Within r²SCAN, the C_{N}–Al_{Si} pair in beta-Si3N4 (P63/m, #176) (charge 0, on the N site with 3 Si at 1.73 Å, atom: N with 2 Si at 1.66 to 1.68 Å and 1 Al at 1.82 Å, 1.8 Å from the defect) is found to have a Bader charge of N (ground state) of -2.31 e and a change in the Bader charge of N (from the perfect crystal) of 0.00 e.